Calculations on RbSnS<sub>3</sub> (P-1, No. 2) with HSE06 yield a calculated smallest direct band-gap energy E<sub>g</sub>,dir of 2.76 eV and a calculated E<sub>g</sub> (with SOC) of 2.51 eV. With r2SCAN, we obtain for antiperovskite Mn3ZnN (Pm-3m) a bulk modulus of 131 GPa.